BF3 adsorbed on bare NiSi(010), in the setting Pnma, whose b is the shortest axis, coverage 0.89 per nm², intact / r2SCAN+rVV10 (remark: the thin slab distorts; the surface is metastable, as it has a lower form; at best metastable, as a reacted form is lower in r2SCAN+rVV10) / net Bader charge on the adsorbate: -0.07 e / work function change on adsorption: -0.06 eV
Zr-doped InGaZnO₄ (R3m, 25% of In sites substituted, 3.1×10²¹ cm⁻³), crystal with Ga and Zn in separate layers, periodic array of neutral dopants, at the undoped r2SCAN lattice, no spin-orbit coupling / r2SCAN (remark: not checked against measurements) / shift of the valence band edge on doping (aligned at the host's cores): -0.017 eV / spectral weight kept by the valence band edge: 98 % / share of the valence band edge on Zr: 0.0 % / shift of the conduction band edge on doping (aligned at the host's cores): 0.160 eV / spectral weight kept by the conduction band edge: 93 % / share of the conduction band edge on Zr: 1.7 %
clean (0001) surface of ruthenium, C atom (in C12H13Ru; bonded to H, 2 C and Ru; C-C 1.42 to 1.46 Å, C-Ru 2.39 Å; one of 6 alike) of reacted (benzene)(1,3-cyclohexadiene)ruthenium (split into C12H13Ru (on Ru) and H (on Ru)), coverage 0.99 per nm² / PBEsol ΔSCF on r2SCAN+rVV10 geometries (remark: not checked against measurements; other products may be lower) / core-level C 1s binding-energy shift (relative to C bonded to H, 2 C and Ru in gaseous Ru(C6H6)(chd), 1.41, 1.42 and 2.24 Å from its heavy neighbours, after adding the adsorbate-free surface's work function): -0.87 eV
amorphous indium gallium zinc oxide with an atomic ratio of In:Ga:Zn = 3:1:2, O atom (bonded to 3 In and 1 Zn at 2.09 to 2.31 Å), defect-free, quenched sample 7 / HSE06 on r2SCAN geometries (remark: such values missed their lab check; a learned potential made the glass) / quadrupole coupling C_Q of ¹⁷O: -2.30 MHz
ferroelectric Pca2_1 Hf₀.₅Zr₀.₅O₂(001) film sandwiched between Ti-terminated TiN(111) electrodes under short-circuit conditions, 8 cation planes thick, ordered alloy, at +2% biaxial strain, rock-salt TiN strained to fit the film, abrupt single-domain model, polarization counted from cubic fluorite / r2SCAN+rVV10 (remark: not checked against measurements; a band edge is near the Fermi level in r2SCAN+rVV10, so carriers may spill into the film) / out-of-plane polarization in the film's middle as a share of the bulk's: 88 %
glassy Ga₂O₃, O atom (bonded to 3 Ga; to 4 Ga without the defect; 2.54 Å from the defect) at an O vacancy (charge 0; the missing O was bonded to 3 Ga; nearest metals Ga at 1.5 Å, Ga at 1.6 Å, Ga at 2.2 Å, Ga at 3.4 Å and Ga at 3.5 Å) / LAK on r2SCAN geometries (remark: such values missed their lab check; a learned potential made the glass) / quadrupole coupling C_Q of ¹⁷O: 4.63 MHz
second intermediate in the aqueous oxidation of the Si-H bond of SiHF2-H by HO2⁻, 3 further explicit waters, etchant at 1 mol/L, multistep oxidation; at this point: adduct / ωB97M-V/SMD//B3LYP-D4 / Si-H Wiberg bond order (bond to the leaving group): 0.86 / intrinsic atomic orbital charge on the central Si: 1.46 e / intrinsic atomic orbital charge on the leaving H: -0.23 e / Si-O Wiberg bond order (new bond): 0.41
2-atom Ti cluster on CH₃-terminated Si(111), with one CH₃ per top-layer Si atom, unreacted with the surface / PBEsol (remark: the same calculation in r2SCAN+rVV10 missed its lab check; may include a change of the surface itself; an atom lies within the surface; rests on an intact structure that is metastable against reacting with the surface; the flat form isn't level) / energy of the heaped or upright form less the flat-lying form: 1.81 eV